First-principles data

| formula | symmetry | method | smaller of the magnetic-ion shares of the valence and conduction band edge states in DMFT, taken as 0 when no gap exists or a wide band sets it [%] |
|---|---|---|---|
| NiGeP | P2_1/c, no. 14 | PBEsol+DMFT at 600 K with a fixed double counting | 0.00 |